DFT results

According to r2SCAN, Y3Pt2Ga9 (space group Immm) has a volume of 18.3 Å³ per atom.
At the a learned potential, which relaxed it where DFT didn't level, MgV2N4 (space group P-3m1) shows a volume, as a learned potential alone relaxes it of 11.07 Å³ per atom, a formation energy, as a learned potential alone relaxes it of -0.643 eV per atom and an energy above rivals, as a learned potential alone relaxes it of 294 meV per atom.
According to r2SCAN, ReF4 (space group C2/m) (ISPIN = 1) has a formation energy of -2.27 eV per atom.
According to PBE, SrCuF4 (space group R-3) has a density of 3.70 g/cm³ and a cohesive energy of 4.30 eV/atom.
According to HSE06, Li4SeO5 (space group C2/c) has a formation energy of -1.65 eV per atom.
At the r2SCAN level, CaFe2PtO6 (space group R3) shows a calculated least direct gap of 1.24 eV.
At the r2SCAN level, Zr5Pt3Ga (space group P6_3/mcm) shows a density of 10.63 g/cm³, an energy above competing phases of 118 meV/atom, a cohesive energy of 6.23 eV/atom and a states at Fermi level of 0.69 per eV per atom.
At the an optimally tuned hybrid (PBE-based, with a spin-orbit correction) level, Pb2ZnWO6 (space group R3) shows a calculated excess of the least direct gap over the band gap, by the optimally tuned hybrid of 0.25 eV.
At the r2SCAN+D4 level, Hg5O4Cl2 (space group C2/m) shows a net magnetic moment of 0.00 μB per atom.
According to r2SCAN, TiCrSn (space group I4mm) has a density of 6.82 g/cm³, an energy above competing phases of 206 meV/atom, a cohesive energy of 3.85 eV/atom and a states at Fermi level of 1.09 per eV per atom.
According to r2SCAN, ScTaO4 (space group Pnc2) has a formation energy of -3.46 eV per atom.
At the r2SCAN+U level, LiFeO2 (space group C2/c) shows a calculated band gap of 2.40 eV.
At the r2SCAN+U level, Mn5O8 (space group R-3m) shows a formation energy of -1.86 eV per atom.
According to PBE, NaIr4B4 (space group P4_2/n) has a calculated band gap of 0.00 eV.
At the r2SCAN+U level, RbNiF4 (space group P4/mmm) shows a density of 4.17 g/cm³ and an energy above competing phases of 68 meV/atom.
According to r2SCAN, CaB2O4 (space group I-4) has a density of 3.16 g/cm³, an energy above competing phases of 93 meV/atom and a cohesive energy of 6.53 eV/atom. When CaB2O4 (calciborite, Pccn) is measured, the density is 2.88 g/cm³ (directly measured, natural mineral).